DFT results

Calculations on loss of one I atom from adsorbed Al(C$_2$H$_5$)I to the surface, forming Al(C$_2$H$_5$)* and I*, on Al-terminated Al$_3$Ti(110) with harmonic transition-state theory on r²SCAN+rVV10//rev-vdW-DF2 (remark: the same calculation in rev-vdW-DF2 missed its lab check on barriers) yield a log10(k$_f$/s⁻¹) at 200 °C of 11.7, a log10(k$_f$/s⁻¹) at 300 °C of 11.8, a log10(k$_f$/s⁻¹) at 400 °C of 11.9 and a log10 of the reverse rate constant in s⁻¹ at 300 °C, per site at unit coverages of 12.4.
With harmonic transition-state theory on r²SCAN+rVV10//rev-vdW-DF2, we obtain for the reaction MoO2(acac)2* → MoO2(CH3C(O)CC(CH3)O)(acac)* + H* on Mo(110) (acac: acetylacetonate) (remark: the same calculation in rev-vdW-DF2 missed its lab check on barriers) a log10(k$_f$/s⁻¹) at 200 °C of 6.9, a log10(k$_f$/s⁻¹) at 300 °C of 7.9, a log10(k$_f$/s⁻¹) at 400 °C of 8.6 and a base-10 logarithm of the reactive sticking coefficient at 300 °C of 0.0.
With harmonic transition-state theory on RPBE//rev-vdW-DF2, we obtain for dissociation of adsorbed CHCCHC into 2 adsorbed CHC on Cu(111) a log10(k$_f$/s⁻¹) at 200 °C of 3.5, a log10(k$_f$/s⁻¹) at 300 °C of 5.3, a log10(k$_f$/s⁻¹) at 400 °C of 6.6 and a log10 of the reverse rate constant in s⁻¹ at 300 °C, per site at unit coverages of 6.8.
Calculations on conversion of the ring substituent C(C)(CH$_3$) to C(C)(CH$_2$) in adsorbed cyclo[C(C(C)(CH$_3$))CHCHC(CO)CHCH] by O*, with formation of OH*, on Ru(10$\bar{1}$1) with harmonic transition-state theory on rev-vdW-DF2 (remark: this method missed its lab check on barriers) yield a log10 of the forward rate coefficient in s⁻¹ per surface site at 200 °C, for unit coverages of the reactants of 1.1, a log10 of the forward rate coefficient in s⁻¹ per surface site at 300 °C, for unit coverages of the reactants of 3.2, a log10 of the forward rate coefficient in s⁻¹ per surface site at 400 °C, for unit coverages of the reactants of 4.6 and a log10 of the reverse rate constant in s⁻¹ at 300 °C, per site at unit coverages of 5.4.